HSE run on a-In-Ga-Mg-O (In:Ga:Mg = 1:1:1) containing an H_i defect, mean over 4 sites with 1 In + 1 Mg around the site (remark: a learned potential made the glass; probably too shallow; leaves out levels buried in the valence band) finished: filled Kohn-Sham level of H relative to the conduction band minimum, charge -1 = -2.53 eV